compound & case & functional & remark & ¹⁷O C_Q [MHz] & electric field gradient asymmetry parameter \\
\hline
InGaZnO4 in the amorphous phase & O atom (bonded to 2 In and 1 Ga; 3.91 Å from the defect) at an O vacancy holding one H (charge -1; as H on metal; the missing O was bonded to 1 Ga and 2 Zn; nearest metals Ga at 1.7 Å, Zn at 1.9 Å, Zn at 2.1 Å, Ga at 3.2 Å and Ga at 3.6 Å) & r²SCAN & such values missed their lab check; a learned potential made the glass; it may ionize in a larger cell; metals trap two of the electrons, and in HSE06 such forms are almost never as stable as charge +1 & -5.01 & 0.72 \\